DFT results

TiMoTe4 (P-3m1), -2% biaxial strain in the (0001) plane; rev-vdW-DF2; average DOS within approximately ±0.4 eV of the Fermi level 0.498 states/eV per atom; half-trace of the in-plane stress tensor (compression negative) -2.043 GPa
GePb9 (R3m); LDA; average DOS within approximately ±0.2 eV of the Fermi level 0.260 states/eV per atom
CaZrO3 (P3m1); GW (G0W0@PBE); calculated E_gap 5.34 eV
WCoGe2Si2 (P4/mmm); PBEsol; average volume per atom 13.4 Å3/atom
AlScN2 (P4/mmm); rev-vdW-DF2; heat of formation -1.66 eV atom⁻¹
Hg2AsBr (P3m1); PET-MAD-S 1.6 (machine-learned potential); bulk modulus B 32 GPa
Cd2NF (R-3m), +0.5% uniaxial strain along [0001]; WC; average DOS within approximately ±0.2 eV of the Fermi level 0.166 states/eV per atom; Fermi-surface average of vF 2.334 10⁵ m/s
InV3O8 (Pnnm); PBE+U; total magnetic moment per atom 0.17 Bohr magnetons per atom
Ba2PSbO6 (Fm-3m); PBE+D3; hole effective mass (harmonic mean over directions) 0.968 m0
HfSi2O6 (C222), on the lattice of TiSi2O6; PBEsol; me* 0.58 m0
rock-salt TiN (Fm-3m), +2% uniaxial strain along [001]; SevenNet-l3i5 (machine-learned potential) (remark: without LO-TO splitting); highest phonon wavenumber at q = 0 (without LO–TO splitting) 497 cm⁻¹
calcium carbonate (Pnma), +2.4% biaxial strain in the (001) plane, other dimensions held; r²SCAN; total energy per atom referenced to zero strain 7.112 meV atom⁻¹; half-trace of the in-plane stress tensor (compression negative) 4.107 GPa